Calculated properties

Calculations on Al solute in tungsten silicide (I4/mmm) (chemical-potential range limited by precipitation of the pure elements or by vacancies forming spontaneously, without other compounds as competing phases) with optB86b-vdW on r²SCAN geometries (remark: not checked against measurements; may not be converged with the cell's size; this route is in doubt) yield an activation energy for interstitial diffusion at equilibrium under W-rich conditions, referenced to the most stable site of 7.05 eV and an activation energy for interstitial diffusion at equilibrium under Si-rich conditions, referenced to the most stable site of 6.59 eV.
With RPBE on r²SCAN geometries, we obtain for Al solute in niobium subnitride (P-31m) (chemical-potential range limited by precipitation of the pure elements or by vacancies forming spontaneously, without other compounds as competing phases) (remark: not checked against measurements) an activation energy for interstitial diffusion at equilibrium under Nb-rich conditions, referenced to the most stable site of 5.35 eV and an activation energy for interstitial diffusion at equilibrium under N-rich conditions, referenced to the most stable site of 6.57 eV.
Calculations on Cu solute in zirconium boride (P6/mmm) (chemical-potential range limited by precipitation of the pure elements or by vacancies forming spontaneously, without other compounds as competing phases) with PBEsol on r²SCAN geometries (remark: not checked against measurements; may not be converged with the cell's size; this route is in doubt) yield an activation energy for interstitial diffusion at equilibrium under Zr-rich conditions, referenced to the most stable site of 8.13 eV and an activation energy for interstitial diffusion at equilibrium under B-rich conditions, referenced to the most stable site of 7.18 eV.
With r2SCAN, we obtain for Zn solute in titanium mononitride (Fm-3m) (chemical-potential range limited by precipitation of the pure elements or by vacancies forming spontaneously, without other compounds as competing phases) (remark: not checked against measurements) an activation energy for interstitial diffusion at equilibrium under Ti-rich conditions, referenced to the most stable site of 7.53 eV and an activation energy for interstitial diffusion at equilibrium under N-rich conditions, referenced to the most stable site of 9.74 eV.
Calculations on Sn solute in titanium disilicide (Fddd) (chemical-potential range limited by precipitation of the pure elements or by vacancies forming spontaneously, without other compounds as competing phases) with RPBE on r²SCAN geometries (remark: not checked against measurements) yield an activation energy for interstitial diffusion at equilibrium under Ti-rich conditions, referenced to the most stable site of 4.58 eV and an activation energy for interstitial diffusion at equilibrium under Si-rich conditions, referenced to the most stable site of 3.81 eV.
Calculations on Sn solute in pentatitanium trisilicide (P6_3/mcm) (chemical-potential range limited by precipitation of the pure elements or by vacancies forming spontaneously, without other compounds as competing phases) with RPBE on r²SCAN geometries (remark: not checked against measurements; this route is in doubt) yield an activation energy for interstitial diffusion at equilibrium under Ti-rich conditions, referenced to the most stable site of 4.40 eV and an activation energy for interstitial diffusion at equilibrium under Si-rich conditions, referenced to the most stable site of 2.99 eV.
With r2SCAN, we obtain for Ru solute in tantalum disilicide (P6_222) (chemical-potential range limited by precipitation of the pure elements or by vacancies forming spontaneously, without other compounds as competing phases) (remark: not checked against measurements) an activation energy for interstitial diffusion at equilibrium under Ta-rich conditions, referenced to the most stable site of 4.08 eV and an activation energy for interstitial diffusion at equilibrium under Si-rich conditions, referenced to the most stable site of 5.46 eV.
Calculations on Ag solute in hafnium mononitride (Fm-3m) (chemical-potential range limited by precipitation of the pure elements or by vacancies forming spontaneously, without other compounds as competing phases) with r2SCAN (remark: not checked against measurements) yield an activation energy for interstitial diffusion at equilibrium under Hf-rich conditions, referenced to the most stable site of 9.03 eV and an activation energy for interstitial diffusion at equilibrium under N-rich conditions, referenced to the most stable site of 9.91 eV.
With optB86b-vdW on r²SCAN geometries, we obtain for Sn solute in moly disilicide (I4/mmm) (chemical-potential range limited by precipitation of the pure elements or by vacancies forming spontaneously, without other compounds as competing phases) (remark: not checked against measurements; may not be converged with the cell's size; a lower, disordered structure isn't counted; this route is in doubt) an activation energy for interstitial diffusion at equilibrium under Mo-rich conditions, referenced to the most stable site of 8.05 eV and an activation energy for interstitial diffusion at equilibrium under Si-rich conditions, referenced to the most stable site of 7.36 eV.
Calculations on dissolved Ag in ZrN (Fm-3m) (rich limits set by the pure elements or spontaneous vacancies, ignoring other compounds) with r2SCAN (remark: not checked against measurements) yield an activation energy for interstitial diffusion at equilibrium under Zr-rich conditions, referenced to the most stable site of 7.31 eV and an activation energy for interstitial diffusion at equilibrium under N-rich conditions, referenced to the most stable site of 9.52 eV.
With RPBE on r²SCAN geometries, we obtain for dissolved Zn in NiSi (Pnma) (rich limits set by the pure elements or spontaneous vacancies, ignoring other compounds) (remark: not checked against measurements) an activation energy for interstitial diffusion at equilibrium under Ni-rich conditions, referenced to the most stable site of 3.97 eV and an activation energy for interstitial diffusion at equilibrium under Si-rich conditions, referenced to the most stable site of 3.05 eV.
Calculations on Sn solute in cobalt disilicide (Fm-3m) (chemical-potential range limited by precipitation of the pure elements or by vacancies forming spontaneously, without other compounds as competing phases) with r2SCAN (remark: not checked against measurements) yield an activation energy for interstitial diffusion at equilibrium under Co-rich conditions, referenced to the most stable site of 4.89 eV and an activation energy for interstitial diffusion at equilibrium under Si-rich conditions, referenced to the most stable site of 4.28 eV.